a-InGaZnO4 at a low density of 5.53 g/cm³, O atom (bonded to 2 In and 1 Zn; 3.81 Å from the defect) at an O vacancy (charge 0; the missing O was bonded to 3 In and 1 Ga; nearest metals In at 2.2 Å, Ga at 2.2 Å, In at 2.4 Å, In at 2.8 Å and In at 3.0 Å) by HSE06 on r²SCAN geometries (remark: such values missed their lab check; a learned potential made the glass) => oxygen-17 quadrupolar coupling C_Q 4.58 MHz